{"formula": "trigonal RbLiTeCl₆", "sg": "P312", "xc": "DFT-HSE06", "m_e* [m_0]": 1.67}
{"formula": "orthorhombic Cs₂Li₂HfSe₄", "sg": "C222", "case": "Cs-site Rb (RbCs), site fraction 1/8", "xc": "DFT-PBEsol", "ΔE_sub [eV]": 0.18}
{"formula": "monoclinic Ti₂Cr₂C₃", "sg": "C2/m", "xc": "DFT-r2SCAN", "remark": "doubtful: the cells may be in different spin or electronic states, so their differences needn't come from the stated change", "shortest interatomic contact [Å]": 1.926}
{"formula": "orthorhombic GeSi₅", "sg": "Amm2", "case": "Ge-site Ga (GaGe), site fraction 1/12", "xc": "DFT (LDA)", "remark": "doubtful: it includes the strain energy of another functional's geometry", "ΔE_sub [eV]": 0.33}
{"formula": "tetragonal Hf₄NiAl", "sg": "I422", "xc": "SG4", "average DOS within approximately ±0.4 eV of the Fermi level [states/eV per atom]": 1.114}
{"formula": "tetragonal SrCuGaN", "sg": "P4/nmm", "case": "neutral N on the Ga site (NGa), pure-element reservoirs, 32-atom supercell", "xc": "r²SCAN+SOC", "remark": "doubtful: it includes the strain energy of another functional's geometry", "ΔE_f [eV]": 1.82}
{"formula": "trigonal ZrPtSe₂Te₂", "sg": "P3̄m1", "xc": "HISS", "average DOS within approximately ±0.4 eV of the Fermi level [states/eV per atom]": 0.171}
{"formula": "trigonal Na₂SrO₂", "sg": "P3̄m1", "case": "(112̄0) face, 7.5 Å thick film", "xc": "TM", "remark": "doubtful: it includes the strain energy of another functional's geometry", "E_surf [J m⁻²]": 0.97}